Simulation summary

Crystal, Symmetry, Case, Functional, Remark, Result
diamond (carbon), -, "H_i-S_C associate, charge 0, spin 1/2, about Cs symmetry, nucleus: C with 4 C at 1.52 to 1.60 Å, 2.77 Å from the atom with the most spin", r2SCAN on HSE06 geometries, in a test radical the isotropic part was over 25% off the all-electron value, A_iso(¹³C) 20.6 MHz; dipolar ¹³C hyperfine coupling constant T (A∥ = a_iso + 2T) 1.39 MHz
4H-silicon carbide, "P6_3mc, No. 186", "P_C-Cl_C associate, 4H polytype, charge -1, spin 1/2, on the hexagonal site of C and the quasi-cubic site of C, about C1 symmetry, nucleus: C with 4 Si at 1.83 to 1.89 Å, 1.83 Å from the atom with the most spin", DD-PBE0 on HSE06 geometries, probably depends on the cell's size, A_iso(¹³C) 28.6 MHz; dipolar ¹³C hyperfine coupling constant T (A∥ = a_iso + 2T) 1.81 MHz; local spin population from Voronoi analysis 0.029 electrons